First-principles data

1. Zn-Si co-doped wurtzite AlN with 12.5% Zn and 12.5% Si on the cation sites, zero external stress, random alloy modelled by one Al$_{36}$Zn$_6$Si$_6$N$_{48}$ SQS, no domain walls: LDA (remark: not checked against measurements) piezoelectric tensor element e33 1.41 C/m2, piezoelectric tensor element e31 -0.62 C/m2, piezoelectric tensor element e15 -0.37 C/m2, thin-film piezoelectric stress constant e31,f (clamped) -1.04 C/m2